{"formula": "SiC", "sg": "P63mc", "case": "recoiling Si atom, 4H polytype, on one of the polytype's inequivalent sites, bonded to 4 C, 192-atom cell at 0 K, kicked along [-0.2 -0.8 1 0.35], 54° from pointing at a bonded neighbour, on a line that passes 0.7 Å from the Si atom 4.3 Å ahead, one trajectory after a recoil of 67.5 eV", "xc": "r2SCAN", "remark": "not checked against measurements", "potential energy over the perfect crystal's (at the trajectory's highest frame) [eV]": 54.72}
{"formula": "Al2O3", "case": "recoiling O atom, corundum structure, bonded to 4 Al, 190-atom cell at 0 K, kicked along [1 -0.64 -0.36 -0.5], 54° from pointing at a bonded neighbour, on a line that passes 0.7 Å from the O atom 2.6 Å ahead, one trajectory after a recoil of 32.6 eV", "xc": "RPBE on r2SCAN geometries", "remark": "not checked against measurements", "potential energy over the perfect crystal's (at the trajectory's highest frame) [eV]": 25.16}
{"formula": "Si2N2O", "case": "O recoil, sinoite structure, axes c < b < a, bonded to 2 Si, 200-atom cell at 0 K, kicked along [0.34 -0.12 -1], 70° from pointing at a bonded neighbour, on a line that passes 0.9 Å from the N atom 3.4 Å ahead, one trajectory after a recoil of 10.9 eV", "xc": "r2SCAN molecular dynamics", "potential energy over the perfect crystal's (at 29.07 fs) [eV]": 9.00, "potential energy over the perfect crystal's (at 41.29 fs) [eV]": 9.48, "potential energy over the perfect crystal's (at 62.34 fs) [eV]": 9.34, "potential energy over the perfect crystal's (at 93.92 fs) [eV]": 8.80, "potential energy over the perfect crystal's (at 139.53 fs) [eV]": 8.85, "potential energy over the perfect crystal's (at 209.71 fs) [eV]": 8.60}
{"formula": "Ge", "sg": "Fd-3m", "case": "Ge recoil, bonded to 4 Ge, 144-atom cell at 0 K, kicked along [0.69 1 -0.38], 54° from pointing at a bonded neighbour, on a line that passes 1.3 Å from the Ge atom 4.5 Å ahead, one trajectory after a recoil of 27.1 eV", "xc": "r2SCAN", "remark": "not checked against measurements", "potential energy over the perfect crystal's (at the trajectory's highest frame) [eV]": 20.87}
{"formula": "Si", "sg": "Fd-3m", "case": "Si recoil, bonded to 4 Si, 144-atom cell at 0 K, kicked about 3° off [211], 22° from pointing at a bonded neighbour, on a line that passes 0.9 Å from the Si atom 2.2 Å ahead, one trajectory after a recoil of 15.7 eV", "xc": "HSE06 on r2SCAN geometries", "remark": "not checked against measurements", "potential energy over the perfect crystal's (at the trajectory's highest frame) [eV]": 14.29}
{"formula": "AlN", "sg": "P63mc", "case": "Al recoil, wurtzite structure, bonded to 4 N, 192-atom cell at 0 K, kicked along [-0.7 1 -0.3 0.12], 50° from pointing at a bonded neighbour, on a line that passes 0.8 Å from the Al atom 3.0 Å ahead, one trajectory after a recoil of 39.1 eV", "xc": "HSE06 on r2SCAN geometries", "remark": "not checked against measurements", "potential energy over the perfect crystal's (at the trajectory's highest frame) [eV]": 29.05}
{"formula": "Si3N4", "case": "recoiling Si atom, β-Si3N4 structure, bonded to 4 N, 182-atom cell at 0 K, kicked along [-0.11 -0.13 0.24 1], 23° from pointing at a bonded neighbour, on a line that passes 0.7 Å from the N atom 1.6 Å ahead, one trajectory after a recoil of 56.3 eV", "xc": "HSE06 on r2SCAN geometries", "remark": "not checked against measurements", "potential energy over the perfect crystal's (at the trajectory's highest frame) [eV]": 43.12}
{"formula": "MgO", "sg": "Fm-3m", "case": "O recoil, bonded to 6 Mg, 184-atom cell at 0 K, kicked along [0.2 -0.44 1], 26° from pointing at a bonded neighbour, on a line that passes 0.8 Å from the Mg atom 4.6 Å ahead, one trajectory after a recoil of 42.8 eV", "xc": "r2SCAN molecular dynamics", "potential energy over the perfect crystal's (at 2.48 fs) [eV]": 2.53, "potential energy over the perfect crystal's (at 3.98 fs) [eV]": 8.31, "potential energy over the perfect crystal's (at 5.54 fs) [eV]": 16.40, "potential energy over the perfect crystal's (at 8.63 fs) [eV]": 13.80, "potential energy over the perfect crystal's (at 12.36 fs) [eV]": 14.65, "potential energy over the perfect crystal's (at 18.88 fs) [eV]": 21.52}
{"formula": "SiO2", "case": "recoiling O atom, α-quartz structure, bonded to 2 Si, 180-atom cell at 0 K, kicked along [0.1 0.09 -0.19 1], 54° from pointing at a bonded neighbour, on a line that passes 1.3 Å from the Si atom 1.0 Å ahead, one trajectory after a recoil of 15.7 eV", "xc": "PBEsol on r2SCAN geometries", "remark": "not checked against measurements", "potential energy over the perfect crystal's (at the trajectory's highest frame) [eV]": 11.94}
{"formula": "HfO2", "case": "recoiling O atom, monoclinic baddeleyite structure, axes a < b < c, β = 99°, bonded to 3 Hf, 192-atom cell at 0 K, kicked along [0.79 -1 0.68], 33° from pointing at a bonded neighbour, on a line that passes 1.0 Å from the O atom 2.6 Å ahead, one trajectory after a recoil of 29.7 eV", "xc": "r2SCAN molecular dynamics", "potential energy over the perfect crystal's (at 28.05 fs) [eV]": 17.35, "potential energy over the perfect crystal's (at 41.64 fs) [eV]": 19.78, "potential energy over the perfect crystal's (at 62.87 fs) [eV]": 17.47, "potential energy over the perfect crystal's (at 93.45 fs) [eV]": 17.70, "potential energy over the perfect crystal's (at 139.97 fs) [eV]": 17.63, "potential energy over the perfect crystal's (at 209.62 fs) [eV]": 15.27}
{"formula": "SiGe", "sg": "F-43m", "case": "recoiling Si atom, bonded to 4 Ge, 144-atom cell at 0 K, kicked about 3° off [110], 38° from pointing at a bonded neighbour, on a line that passes 0.2 Å from the Si atom 3.9 Å ahead, one trajectory after a recoil of 20.6 eV", "xc": "r2SCAN molecular dynamics", "potential energy over the perfect crystal's (at 36.79 fs) [eV]": 9.30, "potential energy over the perfect crystal's (at 55.46 fs) [eV]": 10.27, "potential energy over the perfect crystal's (at 82.93 fs) [eV]": 12.90, "potential energy over the perfect crystal's (at 124.53 fs) [eV]": 15.80, "potential energy over the perfect crystal's (at 187.96 fs) [eV]": 14.85, "potential energy over the perfect crystal's (at 275.71 fs) [eV]": 11.95}
{"formula": "GaAs", "sg": "F-43m", "case": "recoiling As atom, bonded to 4 Ga, 144-atom cell at 0 K, kicked about 3° off [111], 68° from pointing at a bonded neighbour, on a line that passes 2.1 Å from the Ga atom 4.2 Å ahead, one trajectory after a recoil of 11.9 eV", "xc": "r2SCAN", "remark": "not checked against measurements", "potential energy over the perfect crystal's (at the trajectory's highest frame) [eV]": 10.69}